DFT results

r2SCAN run on tetragonal Mn6AuGaC2 (manganese gold gallium carbide) (No. 123), ε_biax = -0.5% in the (100) plane finished: total DOS at the Fermi energy = 0.428 states/eV per atom, spin polarization P close to the Fermi level = -32.41 %, highest spin magnetic moment among all atomic sites = 2.985 Bohr magnetons
r2SCAN run on tetragonal Sn2CGe (No. 115) finished: total DOS at the Fermi energy = 0.093 states/eV per atom
PBEsol run on hexagonal Ta6BSi2 (No. 189) finished: total DOS at the Fermi energy = 0.980 states/eV per atom
WC run on rock-salt InN (No. 225) finished: total DOS at the Fermi energy = 0.016 states/eV per atom
PBEsol run on orthorhombic AuSi4 (gold silicide) (No. 68), at a pressure of 2.5 GPa finished: total DOS at the Fermi energy = 0.403 states/eV per atom
AM05 run on monoclinic Hg-Pb-Sn compound HgPb2Sn (No. 8), at a pressure of 6 GPa finished: total DOS at the Fermi energy = 0.455 states/eV per atom, average Fermi velocity = 11.15 10⁵ m/s
PBEsol run on orthorhombic CoB (cobalt boride) (No. 62) finished: total DOS at the Fermi energy = 0.099 states/eV per atom
PBE run on rhombohedral CoPtSi2Ge2 (No. 166) finished: total DOS at the Fermi energy = 0.234 states/eV per atom
rVV10 run on hexagonal Sc2Cd2CP2 (No. 187) finished: total DOS at the Fermi energy = 0.094 states/eV per atom
r2SCAN run on Ta2NbN3 (P-62m), at 4 GPa finished: total DOS at the Fermi energy = 0.101 states/eV per atom
r2SCAN run on tetragonal HgAu2N (mercury gold nitride) (No. 123) finished: total DOS at the Fermi energy = 0.197 states/eV per atom, average Fermi velocity = 6.394 10⁵ m/s
vdW-DF-cx run on tetragonal Ru-Rh-Al compound Ru3Rh2Al5 (No. 123), ε_biax = -2% in the (100) plane (remark: doubtful: the k-mesh, or the interpolation on it, may be too coarse) finished: total DOS at the Fermi energy = 0.555 states/eV per atom
PBE run on Mn6IrPt (P-6m2), +1.5% biaxial strain in the (0001) plane, other dimensions held finished: total DOS at the Fermi energy = 0.792 states/eV per atom, E_strain = 10.32 meV/atom, average in-plane stress (tensile positive) = 8.952 GPa
LDA run on Fe2CoNi (P4/mmm) finished: total DOS at the Fermi energy = 1.232 states/eV per atom, average Fermi velocity = 2.533 10⁵ m/s, highest spin magnetic moment among all atomic sites = 1.971 Bohr magnetons
PBE run on trigonal PbSiGe2 (No. 156), +1.2% shear deformation between [11-20] and [1-100] finished: total DOS at the Fermi energy = 0.160 states/eV per atom, average Fermi velocity = 3.583 10⁵ m/s, E_strain = 0.328 meV/atom, τ_shear = 0.326 GPa
PBE run on orthorhombic Mn-Pd-Pt-Ni compound MnPdPtNi (No. 47) finished: total DOS at the Fermi energy = 0.809 states/eV per atom, average Fermi velocity = 3.490 10⁵ m/s, spin polarization P close to the Fermi level = -12.52 %, highest spin magnetic moment among all atomic sites = 3.651 Bohr magnetons